Computed values

Be13C5N2 (P4/mmm, tetragonal) by HSE06 => calculated band gap 2.4 eV
Li4MoO5 (P-1) by HSE06 => calculated band gap 4.2 eV
AlCo3O8Ti (R-3m, rhombohedral) by HSE06 => calculated band gap 2.6 eV
BaBe5P4 (I-4m2, tetragonal) by HSE06 => calculated band gap 0.5 eV
BaCaO6Zr2 (R3, rhombohedral) by HSE06 => calculated band gap 5.4 eV
Cu2F6Sr (Pnma, orthorhombic) by r2SCAN => calculated band gap 1.5 eV
BiIrZr (F-43m, cubic) by r2SCAN => calculated band gap 0.6 eV
FePO4 (I-4) by r2SCANh => calculated band gap 4.0 eV